Calculated properties

[DFT-LDA] Ge₅C [P2/m, #10]: calculated band-gap energy = 0.00 eV
[r²SCAN] W₃SSe₅, atomically thin sheet (remark: doubtful): electron affinity χ = 3.59 eV
[GGA-PBEsol] Sn₂CdMgP₄ [I4̄, #82], under biaxial strain of +2% in the (001) plane: harmonic mean of the directional hole effective masses = 0.173 m0, strain energy per atom = 4.392 meV/atom, average in-plane stress (tensile positive) = 1.418 GPa
[PET-OMat-S (machine-learned potential)] CrCdSTe [P3m1], -0.5% uniaxial strain along [1-100]: strain energy per atom = 0.104 meV/atom, σ (uniaxial, tension positive) = -0.276 GPa